Relaxed structures from a DFT study of interstitial Ag in GaAs (F-43m)

They can include metastable forms, forms that only their symmetry keeps from distorting, and reference structures, such as a clean host or a free molecule. Many lattices were held, and may come from another functional. Learned potentials proposed many of the starting structures, and made any amorphous part.

A supercell with the defect (1 Ag, 108 As and 108 Ga atoms, charge +1), relaxed in r2SCAN:
217
Lattice="0 0 -17.0037 17.0042 0 0 0 -17.0043 0" pbc="T T T"
Ga 11.307 -16.976 -16.99
Ga 2.862 -8.53 -16.988
As 1.42 -15.579 -15.587
As 7.085 -15.584 -15.587
As 12.749 -15.578 -15.586
As 4.254 -12.753 -15.586
As 9.916 -12.753 -15.587
As 15.587 -12.753 -15.587
As 1.421 -9.928 -15.585
As 7.085 -9.922 -15.587
As 12.75 -9.928 -15.588
As 4.26 -7.089 -15.585
As 9.911 -7.088 -15.588
As 15.588 -7.133 -15.586
As 1.464 -4.252 -15.586
As 7.085 -4.251 -15.587
As 12.705 -4.249 -15.589
Ag 15.584 -4.248 -15.59
As 4.259 -1.414 -15.588
As 9.91 -1.413 -15.586
As 15.585 -1.369 -15.588
Ga 2.861 -16.978 -14.183
Ga 8.497 -16.998 -14.166
Ga 14.152 -16.984 -14.152
Ga 0.002 -14.165 -14.168
Ga 5.674 -14.165 -14.168
Ga 11.33 -14.165 -14.166
Ga 2.841 -11.342 -14.165
Ga 8.497 -11.342 -14.169
Ga 14.169 -11.342 -14.168
Ga 0.019 -8.522 -14.151
Ga 5.674 -8.509 -14.166
Ga 11.309 -8.53 -14.184
Ga 2.855 -5.687 -14.151
Ga 8.497 -5.67 -14.168
Ga 5.673 -2.833 -14.168
Ga 11.316 -2.816 -14.152
Ga 14.077 -5.761 -14.077
Ga 0.093 -2.742 -14.077
As 9.917 -15.585 -12.752
As 1.419 -12.754 -12.751
As 7.085 -12.753 -12.75
As 12.752 -12.753 -12.751
As 4.254 -9.922 -12.751
As 7.086 -7.087 -12.751
As 7.085 -1.416 -12.751
As 4.26 -15.578 -12.749
As 15.586 -15.579 -12.749
As 9.91 -9.929 -12.749
As 15.589 -9.928 -12.749
As 1.424 -7.092 -12.746
As 12.692 -7.148 -12.691
As 4.26 -4.253 -12.749
As 9.911 -4.25 -12.75
As 15.588 -4.252 -12.705
As 1.479 -1.356 -12.69
As 12.747 -1.411 -12.747
Ga 11.329 -16.996 -11.327
Ga 16.99 -16.978 -11.308
Ga 2.837 -14.167 -11.333
Ga 8.501 -14.169 -11.333
Ga 14.168 -14.165 -11.329
Ga 0.004 -11.342 -11.329
Ga 5.67 -11.338 -11.333
Ga 11.335 -11.34 -11.333
Ga 2.843 -8.511 -11.326
Ga 8.499 -8.505 -11.333
Ga 14.186 -8.53 -11.308
Ga 0.019 -5.687 -11.315
Ga 5.674 -5.672 -11.329
Ga 11.309 -5.655 -11.309
Ga 2.862 -2.849 -11.308
Ga 8.497 -2.831 -11.329
Ga 14.153 -2.817 -11.316
Ga 5.672 0.002 -11.333
As 1.421 -15.578 -9.909
As 7.085 -15.586 -9.918
As 12.752 -15.585 -9.917
As 4.253 -12.753 -9.917
As 9.918 -12.754 -9.918
As 15.588 -12.753 -9.916
As 1.419 -9.922 -9.916
As 7.085 -9.921 -9.917
As 12.75 -9.928 -9.91
As 4.254 -7.087 -9.916
As 9.91 -7.089 -9.909
As 15.589 -7.089 -9.91
As 1.421 -4.252 -9.91
As 7.085 -4.251 -9.916
As 12.75 -4.25 -9.911
As 4.26 -1.413 -9.91
As 9.917 -1.416 -9.917
As 15.586 -1.414 -9.91
Ga 8.501 -17.002 -8.501
Ga 14.167 -16.998 -8.496
Ga 0.001 -14.166 -8.496
Ga 5.669 -14.17 -8.501
Ga 11.334 -14.169 -8.501
Ga 2.837 -11.338 -8.5
Ga 8.502 -11.338 -8.501
Ga 14.171 -11.342 -8.496
Ga 0.004 -8.509 -8.496
Ga 5.67 -8.505 -8.5
Ga 11.335 -8.505 -8.497
Ga 2.841 -5.672 -8.496
Ga 8.497 -5.669 -8.496
Ga 14.169 -5.67 -8.496
Ga 0.002 -2.833 -8.496
Ga 5.674 -2.834 -8.496
Ga 11.33 -2.831 -8.497
Ga 2.837 0.002 -8.497
As 4.252 -15.586 -7.084
As 9.917 -15.585 -7.086
As 15.587 -15.584 -7.085
As 1.419 -12.754 -7.085
As 7.085 -12.753 -7.085
As 12.751 -12.753 -7.085
As 4.253 -9.921 -7.085
As 9.918 -9.92 -7.084
As 15.588 -9.922 -7.085
As 1.419 -7.087 -7.084
As 7.085 -7.088 -7.085
As 12.752 -7.087 -7.085
As 4.254 -4.251 -7.085
As 9.916 -4.251 -7.085
As 15.587 -4.251 -7.085
As 1.418 -1.415 -7.085
As 7.085 -1.414 -7.085
As 12.751 -1.415 -7.085
Ga 0.003 -16.998 -5.673
Ga 5.669 -17.002 -5.669
Ga 11.334 -17.002 -5.673
Ga 2.837 -14.169 -5.669
Ga 8.501 -14.169 -5.669
Ga 14.17 -14.164 -5.674
Ga 0.001 -11.342 -5.673
Ga 5.669 -11.338 -5.668
Ga 11.334 -11.338 -5.669
Ga 2.837 -8.505 -5.671
Ga 8.501 -8.505 -5.669
Ga 14.168 -8.509 -5.673
Ga 0.002 -5.67 -5.673
Ga 5.674 -5.669 -5.673
Ga 11.33 -5.672 -5.673
Ga 2.84 -2.831 -5.673
Ga 8.496 -2.834 -5.674
Ga 14.169 -2.832 -5.673
As 1.418 -15.585 -4.253
As 7.084 -15.585 -4.253
As 12.748 -15.577 -4.261
As 4.252 -12.754 -4.252
As 9.917 -12.752 -4.253
As 15.587 -12.753 -4.254
As 1.421 -9.929 -4.26
As 7.085 -9.92 -4.252
As 12.752 -9.921 -4.253
As 4.261 -7.089 -4.26
As 9.917 -7.086 -4.253
As 15.586 -7.088 -4.259
As 1.42 -4.25 -4.259
As 7.085 -4.251 -4.254
As 12.749 -4.252 -4.26
As 4.253 -1.416 -4.253
As 9.908 -1.412 -4.261
As 15.587 -1.413 -4.26
Ga 14.184 -16.976 -2.862
Ga 16.991 -8.529 -2.861
Ga 2.861 -5.654 -2.861
Ga 14.152 -5.686 -2.854
Ga 0.018 -2.816 -2.854
Ga 11.307 -2.848 -2.863
Ga 2.842 -16.997 -2.841
Ga 8.497 -17.002 -2.836
Ga 0.003 -14.165 -2.84
Ga 5.669 -14.169 -2.836
Ga 11.334 -14.166 -2.836
Ga 2.837 -11.341 -2.835
Ga 8.501 -11.338 -2.836
Ga 14.168 -11.342 -2.84
Ga 5.672 -8.505 -2.836
Ga 11.328 -8.511 -2.842
Ga 8.497 -5.672 -2.84
Ga 5.673 -2.831 -2.84
As 1.479 -7.147 -1.478
As 15.585 -4.249 -1.465
As 12.687 -1.351 -1.483
As 4.253 -15.585 -1.418
As 9.908 -15.577 -1.422
As 15.588 -15.579 -1.421
As 1.418 -12.753 -1.418
As 7.085 -12.753 -1.419
As 12.751 -12.753 -1.419
As 4.26 -9.928 -1.421
As 9.917 -9.921 -1.418
As 15.587 -9.928 -1.42
As 7.085 -7.087 -1.418
As 12.747 -7.091 -1.423
As 4.259 -4.25 -1.42
As 9.91 -4.252 -1.421
As 1.423 -1.411 -1.423
As 7.085 -1.415 -1.419
Ga 0.093 -5.761 -0.093
Ga 14.074 -2.738 -0.096
Ga 0.018 -16.985 -0.018
Ga 5.673 -16.998 -0.003
Ga 2.84 -14.165 -0.002
Ga 8.496 -14.165 0
Ga 14.169 -14.165 -0.001
Ga 0.002 -11.342 -0.001
Ga 5.673 -11.342 0
Ga 11.33 -11.342 -0.003
Ga 8.497 -8.509 -0.003
Ga 14.153 -8.522 -0.018
Ga 5.673 -5.67 -0.001
Ga 11.316 -5.686 -0.018
Ga 2.853 -2.817 -0.017
Ga 8.497 -2.832 -0.002
